Computed values

GeHf<sub>4</sub>N<sub>3</sub> (P6<sub>3</sub>/mmc, No. 194) by r2SCAN+rVV10 → theoretical density 12.96 g/cc, energy relative to competing phases 80 meV/atom, crystal binding energy relative to isolated atoms 7.26 eV per atom, density of states at the Fermi level 0.31 per eV per atom